Simulation summary

- bare GaAs(111)B surface in its (2×2) phase, neutral B atom on Ga's site, surface supercell of 1.66 nm²: r2SCAN+rVV10 mean B–host bond length d_avg at a site in the second atomic layer 2.12 angstrom, ⟨d(B–host)⟩, layer 4 2.16 angstrom, average bond length between a B atom in the sixth atomic layer and its host neighbors 2.16 angstrom
- bare InAs(110) surface, neutral B atom on In's site, surface supercell of 1.57 nm²: r2SCAN+rVV10 average bond length between B in the outermost atomic layer and its host neighbors 2.06 angstrom, mean B–host bond length d_avg at a site in the second atomic layer 2.16 angstrom, average B–host bond length for B in the third atomic layer 2.17 angstrom, ⟨d(B–host)⟩, layer 4 2.18 angstrom, average bond length between a B atom in the sixth atomic layer and its host neighbors 2.18 angstrom